Computed values

r2SCAN run on Ni₃GaSi₂ (No. 191), (101̄0) face, no spin finished: work function = 4.79 eV
r2SCAN run on TaRhCu (No. 44), (110) face finished: work function = 4.97 eV
r2SCAN run on Ba₃Sn₄Ge₂ (No. 164), (011̄2) face finished: work function = 3.49 eV
r2SCAN run on Co₂TiSi (No. 62), (201) face finished: work function = 4.15 eV
r2SCAN run on CrRu₆Ga₄Al (No. 71), (132) face finished: work function = 4.68 eV
r2SCAN run on TiTa2Co9 (P-3m1), (20-21) surface finished: work function = 5.02 eV
r2SCAN run on Sr2ScCrAsO3 (P4/nmm), (102) surface finished: work function = 2.75 eV
r2SCAN run on Mn₄Pd₂Cu₂N (No. 139), (114) face finished: work function = 4.64 eV
r2SCAN+rVV10 run on Th₄AuAs₃ (No. 166), (011̄8) face finished: work function = 3.25 eV
PBEsol run on Li₂FeN₂ (No. 72), (010) face finished: work function = 2.61 eV
r2SCAN run on Co6PdPt (Fm-3m), (110) surface finished: work function = 4.59 eV
r2SCAN run on Pt₃AlO₂ (No. 164), (101̄2) face finished: work function = 5.31 eV
r2SCAN run on Ir₂P (No. 225), (100) face finished: work function = 5.12 eV
r2SCAN run on LuMnSi (No. 62), (101) face finished: work function = 3.36 eV
r2SCAN run on CoAl₂ (No. 225), (110) face, no spin finished: work function = 4.49 eV
r2SCAN run on Mn₄IrGa (No. 11), (001) face finished: work function = 4.32 eV